FrCoVF6 (space group C2/m)
functional: r2SCAN+U
300 K effective density of valence-band states N$_{V}$: 5.3e+20 per cm³
spacing between the uppermost valence band and the next one of like spin: 0.16 eV
magnitude of the VBM offset between spin channels: 1.20 eV